crystal; space group; method; average bond length from Bi to its 3 closest atoms [angstrom]; average bond length from Sb to its 3 closest atoms [angstrom]
Ba3In2Bi2Sb2; Cm; DFT-r2SCAN; 3.157; 3.111